DFT results

hybrid DFT (HSE06) run on cassiterite (tin(IV) oxide), defect pair of W substituting for Sn and a Sn vacancy (WSn–VSn), in the lowest form on its migration path (remark: not checked against measurements) finished: relaxation volume (charge -2, Fermi level at the valence band top) = 4.0 Å³, relaxation volume (charge -2, Fermi level at the conduction band bottom) = -13.6 Å³
ωB97M-V//ωB97X-D3(BJ) run on the gas-phase dissociative ionization e⁻ + HfCl2(NH2)2 → HfCl(NH2)2⁺ + Cl + 2 e⁻ (remark: not checked against measurements) finished: thermochemical threshold energy at 0 K = 11.82 eV
r²SCAN+rVV10//rev-vdW-DF2 run on adsorbed SiHF2 on Ni–Si-terminated NiSi(010) (lattice constants ordered b < a < c) (remark: the same calculation in rev-vdW-DF2 missed its lab check) finished: formation energy (against HF(g), SiH4(g) and H2(g)) = -3.64 eV
r²SCAN+rVV10 run on one W atom on free-standing graphene with a six-atom hole (one ring) whose 6 rim atoms are replaced by N, where it lands, in a periodic sheet of 66 atoms finished: work function (on the atom's side) = 4.04 eV
r²SCAN-D4//ωB97X-D3(BJ) run on gas-phase dissociative electron attachment e⁻ + Mg(tBu)Cl → MgCl + tBu⁻ (remark: not checked against measurements) finished: thermochemical threshold energy at 0 K = 1.91 eV
PBE0-D3(BJ)//ωB97X-D3(BJ) run on dissociative electron attachment to gas-phase Te(OH)2 forming OH⁻ and Te(OH) (remark: not checked against measurements) finished: thermochemical threshold energy at 0 K = 1.19 eV
PBE0-D3(BJ) on r²SCAN+rVV10 geometries run on Si2N2O with an amorphous structure, reaction Si-N + HF → Si-F + H-N of one molecule with one Si-N bond, at one 1.73 Å bond picked for a low transition state, with the attacked Si bonded to 3 O and 1 N, and the leaving N to 3 Si at angles of 116° and 123° to the bond (remark: the same calculation in r2SCAN+rVV10 missed its lab check on reaction energies; a learned potential made the glass; the attacked bond doesn't fully break) finished: reaction energy (from the free gas and the empty glass, negative if favourable) = -0.35 eV
r²SCAN+rVV10 run on polar orthorhombic (Pca21) Hf0.5Zr0.5O2 with La on 6.25% of the cation sites, compensating vacancies on 1.56% of the O sites and uncompensated vacancies on 3.12% of the O sites, stress-free, one quasi-random Hf15Zr15La2O61 cell (remark: not checked against measurements) finished: lattice constant a = 5.275 Å, lattice constant b = 5.060 Å, lattice constant c = 5.091 Å
ωB97X-D3(BJ) run on gas-phase reaction Si(CH3)2(N(CH3)2)2 + Si(OH)(NH2)3 → Si(CH3)2(N(CH3)2)(OSi(NH2)3) + HN(CH3)2, second reactant: a molecular model of a silanol on nitride; surface modeled: silicon nitride finished: reaction entropy at 298 K and 1 bar = -12.3 J/(mol K), zero-point contribution to the reaction enthalpy = 3.8 kJ/mol
r²SCAN+rVV10//rev-vdW-DF2 run on the reaction SiI2CH2CHCH2* → SiICH2CHCH2* + I* on Si-terminated IrSi(011) (axes b < a < c) (remark: the same calculation in rev-vdW-DF2 missed its lab check; the saddle has no imaginary mode on a rigid slab) finished: activation barrier from the adsorbed reactant = 0.09 eV
DFT-PBEsol run on wurtzite Al0.67Sc0.33N with Ga on 16.7% of the cation sites, (0001) film at +1% biaxial strain, one quasi-random Al24Sc16Ga8N48 cell (remark: the same calculation in r2SCAN+rVV10 missed its lab check) finished: electromechanical coupling kt² = 26.1 %
binary-encounter-Bethe (BEB) theory on Hartree-Fock orbitals with an ωB97M-V threshold run on gaseous Sn(OtBu)4, name: tetrakis(tert-butoxo)tin (remark: not checked against measurements) finished: total electron-impact ionization cross section at 10 eV = 0.189 Å², total electron-impact ionization cross section at 12 eV = 0.924 Å², total electron-impact ionization cross section at 15 eV = 4.03 Å², total electron-impact ionization cross section at 20 eV = 14.5 Å², total electron-impact ionization cross section at 30 eV = 31.3 Å², total electron-impact ionization cross section at 50 eV = 46.2 Å²
RPBE//rev-vdW-DF2 run on dissociation of adsorbed CH2C(CH2)NH2 into adsorbed CH2C(CH2)NH and H on Cu(111) (remark: not checked against measurements) finished: reaction energy (each species adsorbed separately) = 0.74 eV
r²SCAN+rVV10 run on porous methylated silica glass (SiCOH) containing two CH3 groups per three Si (modeled by Si27C18O45H54), reaction Si-CH3 + H2 → Si-H + CH4 of one molecule with one Si-CH3 bond, at one 1.84 Å bond picked as typical, with the attacked Si bonded to 3 O and 1 C, and the leaving C to 3 H and 1 Si at angles of 111°, 111° and 111° to the bond, at the transition state (remark: the glass is a bond-switching model; other bonds change too) finished: imaginary wavenumber with the rest of the glass held still = 1295 cm-1, distance from the attacked Si to the leaving C = 2.18 Å, distance from the attacked Si to the molecule's attacking H = 1.67 Å, distance from the molecule's attacking H to the transferred H = 1.13 Å, distance from the leaving C to the transferred H = 1.36 Å
r²SCAN+rVV10 run on amorphous Si3N4 surface with 4.3 NH2 nm⁻² and 4.3 NH nm⁻², inhibitor layer of benzenethiol (bound by PhSH + NH2* → C6H5S* + NH3), 1.16 nm² cell, 0.9 molecules per nm² (remark: one patch of a glass that a learned potential made; the slab has a lower form; this layer may not form) finished: fraction of the surface covered by the molecules' van der Waals spheres = 0.32, diameter of the widest opening = 8.1 Å, mean height of the molecules' top atoms above the surface = 3.1 Å
DFT (r2SCAN) run on Pca2₁ Hf0.5Zr0.5O2 with 3.12% Ca on cation sites, compensated by vacancies on 1.56% of O sites, (111) film at -2% biaxial strain, one quasi-random Zr16Hf15CaO63 cell, uniform polarization reversal with oxygen crossing the cation planes, through Pbcm (remark: not checked against measurements) finished: switching barrier = 148.3 meV per formula unit, energy of the reversed state relative to the start, with the dopants left in place = 2.0 meV per formula unit, spontaneous polarization (half the charge switched along c) = 65.7 μC/cm²
PBE0-D3(BJ) on r²SCAN+rVV10 geometries run on amorphous Si:H at 10 at.% H concentration (cell composition H12Si108), one HCl molecule, at one cell's lowest site, centred 2.78 Å from the nearest atom of the undisturbed glass, closest contact H to Si 2.07 Å (remark: not checked against measurements; a learned potential made the glass; for the intact gas, which may also react with the glass) finished: solution energy (from the free gas, negative if bound) = 0.18 eV
hybrid DFT (HSE06) run on monoclinic hafnium(IV) oxide (space group P21/c), Ta substituting for Hf (TaHf), net spin 0 μB at charge +1 and 1 μB at charge 0 (remark: such energies were too low in their lab check) finished: vertical emission energy if radiative (electron capture at charge +1) = 0.30 eV, vertical photoionization energy (electron release from charge 0) = 2.03 eV
PBEsol (partly with r²SCAN force constants) + T-matrix and Boltzmann transport run on B4 zinc monoxide, Mo substituting for Zn (MoZn), charge +4, no free-carrier scattering, 1e20 defects/cm³ (remark: the same calculation in r2SCAN missed its lab check on dopants that give free carriers; the change in the bonds probably reaches beyond the atoms calculated; the longest shear waves are probably too slow; rough, as a distortion around the defect is nearly unstable) finished: mean phonon-defect scattering rate from the mass change alone (0.5 THz) = 0.0028 ns⁻¹, mean phonon-defect scattering rate from the mass change alone (1 THz) = 0.047 ns⁻¹
transition-state theory on HSE06-D3(BJ)//r²SCAN+rVV10 with a CCSD(T) cluster correction run on Si(100)-(2×1), with one H on each dimer atom, etch step (*Si)2(*SiH)SiH + NF2(g) → (*Si)2(*SiH)Si• + NHF2(g) (NF2• taking H), 1.18 nm² cell (remark: this method missed its lab check on barriers; semilocal DFT tends to lower or remove radicals' barriers) finished: log10 of the rate of crossing the barrier in s⁻¹ (from the gas at 1 Torr, per free site, 25 °C) = -7.7, log10 of the rate of crossing the barrier in s⁻¹ (from the gas at 1 Torr, per free site, 250 °C) = -3.3, log10 of the rate of crossing the barrier in s⁻¹ (from the gas at 1 Torr, per free site, 600 °C) = -0.7, log10 of the rate constant of crossing the barrier in s⁻¹ (from the adsorbed state, 25 °C) = 0.9
r²SCAN+rVV10 run on isolated GaN(11-20) slab of 10 cation planes built from the P6_3mc wurtzite phase, with 3 HF taken up on each face per 29 Å² cell (remark: not checked against measurements; some molecules are loosely bound and turn easily; sensitive to the arrangement of H) finished: change from the bulk in the spacing between cation layers 1 and 2 (counted from the face with the higher vacuum level) = 1.1 %, change from the bulk in the spacing between cation layers 2 and 3 (counted from the face with the higher vacuum level) = -0.3 %, change from the bulk in the spacing between cation layers 3 and 4 (counted from the face with the higher vacuum level) = -0.1 %, change from the bulk in the spacing between cation layers 4 and 5 (counted from the face with the higher vacuum level) = -0.4 %, change from the bulk in the spacing between cation layers 5 and 6 (counted from the face with the higher vacuum level) = 0.6 %, change from the bulk in the spacing between cation layers 6 and 7 (counted from the face with the higher vacuum level) = -1.6 %
scalar-relativistic Hartree-Fock run on an isolated pair of neutral Ar atoms, lowest electronic state found, relative to the separate atoms (remark: the same calculation in r2SCAN missed its lab check on noble gases' repulsion below 80 eV) finished: interaction energy (0.15 Å apart) = 11309.5 eV, interaction energy (0.2 Å apart) = 6502.5 eV, interaction energy (0.25 Å apart) = 4154.4 eV, interaction energy (0.3 Å apart) = 2871.7 eV, interaction energy (0.35 Å apart) = 1983.9 eV, interaction energy (0.4 Å apart) = 1411.4 eV
harmonic transition-state theory on RPBE//rev-vdW-DF2 run on dissociation of adsorbed SiH2OH into adsorbed SiHOH and H on Ru(10-11) (remark: the barrier may be far too high, as the path may not begin at the reactant's lowest pose) finished: log10 of the forward rate constant in s⁻¹ (200 °C) = 5.8, log10 of the forward rate constant in s⁻¹ (300 °C) = 6.9, log10 of the forward rate constant in s⁻¹ (400 °C) = 7.8, log10 of the backward rate constant in s⁻¹ (300 °C, per site at unit coverages) = 4.6
PBEsol on r²SCAN geometries run on BAs (boron monoarsenide) (space group F-43m), anti-phase boundary on the (110) plane, after sliding sideways from the ideal structure (remark: not checked against measurements) finished: fault energy = 284 mJ/m²
HSE06 on r²SCAN geometries run on amorphous InGaO_x (In/Ga = 1/5), O atom (bonded to 1 In and 2 Ga; 2.72 Å from the defect) at an O vacancy (charge 0; the missing O was bonded to 1 In and 3 Ga; nearest metals Ga at 1.3 Å, In at 2.2 Å, Ga at 2.4 Å, Ga at 3.0 Å and In at 3.5 Å) (remark: such values missed their lab check; a learned potential made the glass) finished: quadrupole coupling C_Q of ¹⁷O = 4.00 MHz
scalar-relativistic r²SCAN run on single gas-phase pair of neutral Al and Mo atoms, lowest electronic state found finished: energy of the next electron configuration found above the lowest (2 Å apart) = 0.29 eV, energy of the next electron configuration found above the lowest (2.2 Å apart) = 0.43 eV, energy of the next electron configuration found above the lowest (2.4 Å apart) = 0.13 eV
r²SCAN+rVV10 with PBEsol's Born charges and ε∞ run on rutile TiO2 with 2 Y for Ti and 1 W for Ti in 8 formula units, lowest arrangement found, stress-free, space group Imm2, the ideal rutile cell's axes a ≤ b, single domain at 0 K and fixed strain (remark: this method missed its lab check; the cell is polar, so this may be a frozen ferroelectric's response; undoped rutile TiO2 comes out much too soft) finished: lowest principal static permittivity = 18.2, middle principal static permittivity = 38.1, highest principal static permittivity = 79.7
optB88-vdW//r²SCAN+rVV10 run on bare W(110), reaction MoCl5 → MoCl4* + Cl* at a full inhibitor layer of pyrrole (bound by pyrrole → C4H4N* + ½ H2; 4.7 per nm²), 1.48 nm² cell (remark: not checked against measurements; from a constrained structure, not a true saddle; the adsorbed precursor is ionized, so this holds only at about one per cell; the top may be a constrained point on the way into the layer) finished: activation barrier (from the adsorbed state) = 1.63 eV
r²SCAN+rVV10 run on OH-terminated amorphous SiO2 (4.1 OH nm⁻²), etch step (*O)Si(OH)3 + H2O(g) → *OH + Si(OH)4(g) (H2O breaking the last Si-O back bond; once the site has reacted with 2 H2O), at the Si that starts bonded to O at 1.62, O at 1.63, O at 1.63 and O at 1.63 Å, whose 1.63 Å bond breaks, 1.45 nm² cell (remark: one patch of a glass that a learned potential made; one site of one small amorphous model; the surface is metastable, as it has a lower form) finished: zero-point correction to the activation barrier (from the adsorbed state) = -0.08 eV, zero-point correction to the transition-state energy (relative to the separated reactants) = 0.03 eV, zero-point correction to the adsorption energy before reaction = 0.1 eV, zero-point correction to the reaction energy (from the separated reactants to the separated products) = 0.00 eV
DFT (r2SCAN) run on interstitial F at the coincidence interface of tetragonal MoSi2(110) with β-Si3N4(0001), one solute atom per 0.53 nm², matched at 3:1 surface cells, rotated by 29.9°, Si3N4 strained by 3.1% and 2.8% (remark: not checked against measurements; an idealized interface, with no sites tried inside the Si3N4) finished: segregation energy from an interstitial site in bulk MoSi2 (negative if bound) (most stable site) = -5.20 eV
rev-vdW-DF2 on r²SCAN+rVV10 geometries run on hydrogenated amorphous silicon carbonitride (SiCN:H) with 39% H (modelled as Si36N22C28H54), reaction Si-CH3 + HBr → Si-Br + CH4 of one molecule with one Si-CH3 bond, at one 1.87 Å bond picked for a low transition state, with the attacked Si bonded to 1 N and 3 C, and the leaving C to 3 H and 1 Si at angles of 111°, 111° and 112° to the bond (remark: barely checked against measurements; the glass is a bond-switching model; probably about 0.2 eV too low, to judge by coupled cluster on molecules; the highest of 2 saddles; a higher saddle may lie on the way) finished: transition-state energy (relative to the free gas and the empty glass) = 0.43 eV, activation barrier (from the molecule's lowest state beside the bond) = 0.68 eV
rev-vdW-DF2 run on the reaction CNH2* → CNH* + H* on Si-terminated PtSi(011) (axes b < a < c) (remark: not checked against measurements; the surface itself rearranges) finished: reaction energy (each species adsorbed separately) = 0.05 eV